Crystal & Space group & Case & Functional & Remark & Result \\
\hline
RbC3O3 & C2/m & - & HSE06 hybrid DFT & - & calculated E_gap 1.56 eV \\
MoPd2 & Immm & - & r2SCAN meta-GGA & - & shear modulus 105 GPa; Young's modulus (Y) 275 GPa \\
half-Heusler LuPdBi & - & - & r²SCAN+rVV10 & - & shear modulus 44 GPa; Young's modulus (Y) 114 GPa \\
Ag16PtTa15O48 & R-3 & - & r2SCAN meta-GGA & - & magnetization M 0.01 μB/atom \\
Sc4O4S3 & Amm2 & - & r²SCAN+rVV10 & - & average volume per atom 14.0 Å³ per atom \\
Fe2CoSn3 & Cmmm & interstitial nitrogen (N(i)) & r2SCAN meta-GGA & - & binding energy of a single interstitial N atom -1.48 eV; ΔV_rel(N_i) 4.2 Å3; M_tot(host cell + one N atom) − M_tot(host cell) -1.34 μ_B \\
SmCoB & P4/nmm & - & r2SCAN meta-GGA & 4f levels left out & calculated E_gap 0.00 eV \\
Ag2SnTe2S & Cmc21 & palladium atom occupying a silver lattice site (Pd(Ag)) & r²SCAN+rVV10, against HSE06's band edges & - & EC − ED 0.46 eV; acceptor ionisation energy (EA − EV) 0.54 eV; depth ΔE of the deepest defect level from the closer of Ec and Ev 0.13 eV \\
Hf8TaTe7Se32 & C2/m & - & vdW-DF-cx & the magnetic order is undecided & magnetization M 0.02 μB/atom \\
Ba5SrO6 & C2/m & - & G₀W₀@r²SCAN, before the exciton & - & calculated QP gap Eg (G₀W₀, no e–h interaction) 4.01 eV \\
Sr2CuTeO6 & I4/m & (1 1 2) surface plane & r²SCAN+rVV10 & a learned potential puts a cut that couldn't be used 0.10 J/m² lower & semi-local DFT electron affinity (EA) 5.39 eV; semilocal IP 6.18 eV \\
Ag2MgGeO4 & I-4 & interstitial Zn & the study of a defect (r²SCAN, against HSE06's band edges) & - & formation energy of the defect with the Fermi level at mid-gap, under growth conditions that favour it 2.51 eV; midgap interstitial formation energy E_form relative to the elemental phase -0.62 eV \\
La3CuSi2 & Pnma & (0 0 1) surface plane & r²SCAN+rVV10 & - & surface formation energy 1.01 J m⁻² \\
diopside-type CaMgGe2O6 & - & - & HSE06 hybrid DFT & - & calculated E_gap 5.17 eV \\
Hf4Al3 & P6/mmm & (10-11) surface & r2SCAN meta-GGA & - & surface formation energy 2.16 J m⁻² \\
YCoC2 & Amm2 & (1 0 0) surface plane, nonmagnetic calculation & r2SCAN meta-GGA & - & surface formation energy 1.98 J m⁻² \\
NbGeSb & P4/nmm & interstitial carbon (C(i)) & r2SCAN meta-GGA & - & binding energy of a single interstitial C atom -2.99 eV; ΔV_rel(C_i) 13.5 Å3; M_tot(host cell + one C atom) − M_tot(host cell) 0.00 μ_B \\
tetrarooseveltite (BiAsO4) & - & - & the study of doping limits (r²SCAN, against HSE06's band edges) & - & n-type doping limit (E_CBM − EF) 1.00 eV; p-type dopability limit above the valence band edge 1.26 eV \\
Sr2SnO4 & P42/ncm & - & the study of doping limits (r²SCAN, against HSE06's band edges) & - & p-type dopability limit above the valence band edge 0.95 eV \\
Ti4N & Cmmm & dilute Cr solute & r2SCAN meta-GGA & - & dilute heat of solution of Cr 0.85 eV; solution energy of Cr at the solubility limit 0.85 eV; ΔV per Cr atom -2.6 Å3 \\
Li7TaO6 & R3 & - & r2SCAN meta-GGA & - & formation energy from the elements -2.38 eV per atom \\
ordered Sr0.5Ca0.5S & P4/mmm & - & r2SCAN meta-GGA & - & shear modulus 38 GPa; Young's modulus (Y) 94 GPa \\
Rb2Ti4O9 & C2/m & - & r2SCAN meta-GGA & - & ε_STH − ε_VBM 2.14 eV; STH binding energy 0.85 eV \\
Ga4GeSb2Te & I-4 & - & r²SCAN+rVV10 & - & shear modulus 34 GPa; Young's modulus (Y) 85 GPa \\